First-principles data

Formula; Space group; System; Theory; Remark; Result
Al₃AuLa; I4mm; (100) face, film thickness 6.6 Å; PBEsol; doubtful: it includes the strain energy of another functional's geometry; specific surface energy 1.39 J m⁻²
GaAl₅N₆; P31m; Zn substitutional on Al (ZnAl) (site 2 of 2), 6.67% Zn substitution; PBE+D3; -; "total spin magnetic moment of the cell 0.928 Bohr magnetons; largest atomic spin magnetic moment 0.198 Bohr magnetons"
AuSbTe₂; R3m; -; PET-OMAD-S (machine-learned potential); -; bulk modulus B_0 65 GPa
TiMoN2; P3m1; V substituting for Mo (site 2 of 2), 1 in 8; LDA; -; electronic density of states near the Fermi level (within about 0.4 eV) 0.515 states/eV per atom